First-principles data

We ran LDA on AlAg6Ni (P4/mmm) and found that its density of states within about 0.2 eV of the Fermi energy is 0.435 states/eV per atom. We ran PBEsol on Cu3Ni2Co2 (Imm2) and found that its density of states within about 0.2 eV of the Fermi energy is 1.068 states/eV per atom, its spin polarization near the Fermi level is -66.42 % and its maximum atom-resolved spin moment is 1.666 Bohr magnetons. When Pt4TaBa2Si3 (P-4m2) is calculated with PBEsol, the density of states within about 0.2 eV of the Fermi energy is 0.588 states/eV per atom, the G_VRH is 43.55 GPa, the Hill Young's modulus EH is 117.1 GPa, the elastic stiffness coefficient c11 is 189.7 GPa, the elastic stiffness coefficient c12 is 91.00 GPa and the elastic stiffness coefficient c13 is 99.17 GPa. When Mn2Fe3In3 (Pmmm) is calculated with r2SCAN, the density of states within about 0.2 eV of the Fermi energy is 0.522 states/eV per atom, the spin polarization near the Fermi level is -40.23 % and the maximum atom-resolved spin moment is 3.668 Bohr magnetons.